Simulation summary

Calculations on Hf6Zr30C36N (Pm) (no spin) with r²SCAN yield a V/N of 12.9 A^3/atom.
With DD-RSH-CAM with spin-orbit coupling, we obtain for schiavinatoite (NbBO4) a theoretical electronic band gap of 5.04 eV.
Calculations on La2ZrO5 (Pnma) with Slack's formula on r²SCAN+rVV10's elastic constants yield a lattice thermal conductivity estimated with the Slack equation at room temperature of 2.8 W m⁻¹ K⁻¹.
Calculations on Ti4TaN4 (I4/m) with LDA yield a theoretical electronic band gap of 0.00 eV.
Measurements on CaGe2O5 (phase not stated) find a density of 4.86 g/cm³. With HSE06, we obtain for CaGe2O5 (Pbam) a theoretical minimum vertical gap between the valence and conduction bands of 4.89 eV, a theoretical band gap including spin-orbit coupling of 4.89 eV, a crystallographic density Dx of 5.07 g/cm³ and an energy relative to the most stable decomposition products of 5 meV per atom.
With r²SCAN, we obtain for a (100) slab of Mn3Fe (Immm) a work function φ of 3.82 eV.
Calculations on the (101) surface of VFe4 (Fmmm) with r²SCAN yield a work function φ of 3.79 eV.
Calculations on a (10-11) slab of Ti3GeN2 (P6_3/mmc) with PBEsol yield a surface energy per unit area of 1.86 J m-2.
With r²SCAN, we obtain for CaZr2N3 (Pnma) a formation energy of -1.78 eV/atom.
With r²SCAN, we obtain for Zr7NbC8 (Fm-3m) a bulk modulus B of 241 GPa.
With DD-r²SCANH, we obtain for Nd2O2(O2) (C2/m) (remark: 4f levels left out) a theoretical electronic band gap of 6.28 eV.
Calculations on an interstitial Mg atom in InS (indium monosulfide) (I4/mmm) with the study of a defect (r²SCAN, against HSE06's band edges) yield a defect formation energy for a midgap Fermi level, minimized over the allowed atomic chemical potentials of 1.55 eV and an energy to form the interstitial from its elemental reservoir at a mid-gap Fermi level of -0.71 eV.
Calculations on K3Ag2 (C2/c) with r²SCAN yield a magnetization M of 0.00 μB per atom.
Calculations on As14Te13S8 (R-3) with r²SCAN+rVV10 yield a magnetization M of 0.00 μB per atom.
With r²SCAN, we obtain for a neutral missing N atom in ScTi2N2 (R-3m) a change in total cell magnetization due to one vacancy of 0.00 μ_B.
Calculations on a (211) slab of Y2Zr3Si4 (P4_12_12) with r²SCAN+rVV10 yield a surface energy per unit area of 1.99 J m-2.
With r²SCANh, we obtain for Mg2InSbN4 (Pmn2_1) a formation energy of -0.44 eV/atom.
Calculations on In8Tc(PF6)7F6 (P1) with r²SCAN yield a formation energy of -2.58 eV/atom.
With r²SCAN, we obtain for Cs8Cd8MnIn7F48 (P-1) a formation energy of -2.79 eV/atom.
Calculations on K2Sn2S3 (P21/c) with G0W0 with spin-orbit coupling yield a theoretical electronic band gap of 2.92 eV.
Calculations on a (21-30) slab of Ca3Cu8Sn4 (P6_3mc) with r²SCAN yield a surface energy per unit area of 1.05 J m-2.
Calculations on La7CuBr12 (R-3) with r²SCAN+rVV10 yield a magnetization M of 0.00 μB per atom.
Calculations on SrLaInO4 (Pmc21) with r²SCAN yield a V/N of 15.2 A^3/atom.
Calculations on LaGaGe2O7 (P21/c) with HSE06 yield a formation energy of -2.26 eV/atom.
Calculations on Na2InAlTe4 (I-4) with HSE06+D3 yield a theoretical electronic band gap of 2.57 eV.
With r²SCAN, we obtain for Mo3Pd5 (Pmm2) a theoretical electronic band gap of 0.00 eV.
Calculations on the (010) surface of Fe3In3Si2 (P-1) with r²SCAN yield a surface energy per unit area of 0.75 J m-2.
With r²SCAN, we obtain for Sr3La(CN2)2F5 (Cm) a magnetization M of 0.00 μB per atom.
With r²SCAN, we obtain for HoCo2Si2 (I4/mmm) a bulk modulus B of 162 GPa.
With r²SCAN+rVV10, we obtain for CsCu2Se3 (Cmcm) a V/N of 26.0 A^3/atom.
Calculations on a (114) slab of Ag4O3 (I4_1/amd) with r²SCAN yield a surface energy per unit area of 0.77 J m-2.
Calculations on Hf5Ge2Si2 (Pnma) with r²SCAN yield a crystallographic density Dx of 11.12 g/cm³, an energy relative to the most stable decomposition products of -10 meV per atom, a cohesive energy of 6.25 eV/atom and a density of states at the Fermi level of 0.40 per eV per atom.